Calculated properties

| Crystal | Case | Method | Remark | Result |
|---|---|---|---|---|
| pseudomorphic Ge on Si(001) | Si atom (bonded to 1 H at 1.65 Å, 2 Si at 2.33 Å and 2 Ge at 2.37 to 2.57 Å; bonded to the added H; 1.0 Å into the Si from the interface) at interstitial H (charge -1; 1.9 Å into the Si from the interface) in a stack | HSE06 ΔSCF | atoms' shifts narrowly missed their lab check; one small model of the interface; the frozen core made Si's shifts 12% too large in test molecules | silicon 2p core-electron binding energy relative to its average inside the Si with the defect absent -0.40 eV |
| SiO$_2$-capped Si$_{0.75}$Ge$_{0.25}$(110) pseudomorphically strained to silicon | Si atom (bonded to 1 F at 1.62 Å and 3 Si at 2.34 to 2.37 Å; bonded to the added F; 1.0 Å into the Si0.75Ge0.25 from the interface) at a Si dangling bond (backed by three Si, a centre of the Pb family) with added F (charge 0; 0.3 Å into the Si0.75Ge0.25 from the interface) in a stack | HSE06 ΔSCF | atoms' shifts narrowly missed their lab check; one small model of the interface; the frozen core made Si's shifts 12% too large in test molecules | Si 2p BE shift vs. the same atom without the defect 0.98 eV |
| SiO$_2$-capped Si$_{0.5}$Ge$_{0.5}$(001) pseudomorphically strained to silicon | Si atom (bonded to 3 O at 1.61 to 1.64 Å and 1 Si at 2.41 Å; 1.2 Å from the defect's centre; 3.3 Å into the amorphous SiO2 from the interface) at an O vacancy (charge 0; 2.7 Å into the amorphous SiO2 from the interface) in a stack | PBEsol ΔSCF on HSE06 geometries | atoms' shifts narrowly missed their lab check; one small model of the interface; the alloy is an ordered stand-in; the frozen core made Si's shifts 12% too large in test molecules; includes this model's interface dipole | Si 2p XPS peak shift towards higher binding energy from the mean peak position inside defect-free Si$_{0.5}$Ge$_{0.5}$ 2.88 eV; initial-state component of the Si 2p binding-energy shift, referenced to the average peak position inside the pristine Si$_{0.5}$Ge$_{0.5}$ 1.10 eV; screening part of ΔBE(Si 2p) vs. avg. BE inside defect-free Si$_{0.5}$Ge$_{0.5}$ 1.78 eV |
| nitrided SiO$_2$ film on the polar 4H-SiC surfaces | Si atom (bonded to 2 O at 1.62 to 1.63 Å and 2 N at 1.67 to 1.92 Å; 2.5 Å from the defect's centre; 1.7 Å into the amorphous SiO2 from the interface at the Si face (0001) of 4H-SiC) at an O vacancy (charge +2; 3.9 Å into the amorphous SiO2 from the interface at the Si face (0001) of 4H-SiC) in a stack | PBEsol ΔSCF on HSE06 geometries | atoms' shifts narrowly missed their lab check; one small model of the interface; the frozen core made Si's shifts 12% too large in test molecules; includes this model's interface dipole; not converged with the cell's size | Si 2p BE shift (reference: mean peak position inside defect-free 4H-SiC) 3.19 eV; initial-state Si 2p CLS vs. the mean line of the defect-free 4H-SiC interior 2.48 eV |
| 4H-SiC | $\mathrm{S_{C}}$–$\mathrm{H_{i}}$ center, 4H polytype, charge +1, on the C site with 4 Si at 1.89 Å, atom: Si with 1 H at 1.50 Å, 3 C at 1.86 Å and 1 S at 2.34 Å, 1.5 Å from the defect | HSE06 ΔSCF on r²SCAN geometries | such values missed their lab check; the frozen core may make Si's shifts 10 to 20% too large | Si 2p binding energy shift with respect to the corresponding site in the pristine bulk 0.13 eV; Si 2p core-level binding energy shift relative to the average over Si sites in the perfect crystal 0.14 eV |
| nitrided SiO2 on Si(110) | Si atom (bonded to 3 O at 1.60 to 1.61 Å and 1 N at 1.73 Å; bonded to the added O; 0.8 Å into the amorphous SiO2 from the interface) at an N dangling bond (backed by two Si) with O in place of the N (charge 0; 0.1 Å into the amorphous SiO2 from the interface) in a stack | HSE06 ΔSCF | atoms' shifts narrowly missed their lab check; one small model of the interface; the frozen core made Si's shifts 12% too large in test molecules | Si 2p BE shift vs. the same atom without the defect 0.37 eV |
| zinc-blende GaAs | $\mathrm{Si_{As}}$–$\mathrm{Si_{Ga}}$ center, charge 0, atom: Si with 1 Si at 2.34 Å and 3 As at 2.40 to 2.41 Å, part of the defect | r²SCAN ΔSCF | such values missed their lab check; one k-point can split like atoms by about 0.3 eV; the frozen core may make Si's shifts 10 to 20% too large | ΔE$_B$(Si 2p) relative to Si_Ga (q = +1) -0.66 eV; Si 2p initial-state CLS vs. Si_Ga (q = +1) -0.69 eV; final-state screening term in ΔE$_B$(Si 2p) relative to Si_Ga(q = +1) 0.03 eV |
| monoclinic HfO$_2$ | $\mathrm{In_{Hf}}$–$\mathrm{Si_{Hf}}$ center, charge -1, atom: Si with 4 O at 1.63 to 1.71 Å, part of the defect | PBEsol ΔSCF on r²SCAN geometries | such values missed their lab check; the frozen core may make Si's shifts 10 to 20% too large | ΔE$_B$(Si 2p) relative to Si_Hf (q = 0) -0.29 eV |